First-principles data

Calculations on elemental tin (#96) with SCAN+rVV10 (remark: doubtful: the gap is so narrow that the bands may be crossed or inverted) yield a theoretical bandgap of 0.0 eV. When Sn (α, Fd-3m) is measured, the band gap is 0.0 eV (0 K).

Calculations on Ga3Sc5N7P (P3m1) (on the lattice of Ga3Al5N7P) with HSE06 hybrid DFT yield a theoretical bandgap of 0.7 eV.

With OFR2, we obtain for NbMoS4 (#160) (P = 4.5 GPa) a theoretical bandgap of 0.0 eV.

Calculations on Mg4Zn2S3Te3 (#156) with DFT-LDA yield a theoretical bandgap of 1.3 eV.